DFT results

baddeleyite (zirconia), Hᵢ–V(O) center, defect charge +1, O site with CN = 3, C1 point symmetry | PBEsol at r2SCAN's lattice (remark: the H fills the vacancy) | average distance between the defect H atom and 3 neighboring Zr atoms: 2.175 Å